When calcium replacing lanthanum (site 1 of 2) in rhombohedral La2CoSi [R3m] (substitution level 1/14) is calculated with DFT (r2SCAN), the near-Fermi-level density of states (DOS, window half-width ≈ 0.4 eV) is 1.056 states/eV per atom.
When the (110) surface of tetragonal Nb3W4Mo [P4mm] (9.0 Å thick film) is calculated with DFT (r2SCAN), the E_surf is 2.94 J/m2.
We ran r²SCAN+rVV10 on ruthenium replacing antimony (3-fold site) in monoclinic Sb2AsS2 [C2/m] (substitution level 1/12) and found that its total magnetic moment per cell is 0.958 Bohr magnetons and its maximum site-projected spin moment is 0.501 Bohr magnetons.
When the neutral tellurium vacancy (next to 4 Zn) in trigonal MgZn2Se2Te [P3m1] (48-atom cell, chemical potentials of the pure elements) is calculated with DFT (PBEsol), the formation energy is 2.85 eV.
We ran hybrid DFT (HSE06) on a two-dimensional structure of orthorhombic ordered CrSeCl0.5I0.5 [Pmm2] (number of layers: 1) (remark: doubtful: it includes the strain energy of another functional's geometry) and found that its enthalpy of formation is -0.96 eV/atom.
When the (110) surface of MgIr4 [I4/m] (17.2 Å film) is calculated with DFT (LDA), the workfunction is 5.16 eV.
When the (101) surface of CsHS [I4/m] (12.0 Å film) is calculated with hybrid DFT (HSE06), the vertical distance between the film's topmost and bottommost nuclei is 9.404 Å and the shortest interatomic distance d_min is 1.345 Å.
We ran DFT (PBEsol) on Pb2Sn4S3Se3 [P2/m] (remark: without LO-TO splitting) and found that its ω_max(Γ) is 208 cm-1.